First-principles data

Task: estimate the r²SCAN result for PbLu2O2(102) surface in I4/mmm.
Answer: specific surface energy 0.94 J/m2

Task: estimate the r²SCAN result for Cs4Fe2O5(11-1) surface in C2/c.
Answer: specific surface energy 0.19 J/m2

Task: estimate the RPBE result for the (010) surface of Pd3Au5 in Cmmm.
Answer: specific surface energy 0.93 J/m2

Task: estimate the r²SCAN result for Ga8SbAs7(311) surface in F-43m.
Answer: specific surface energy 0.80 J/m2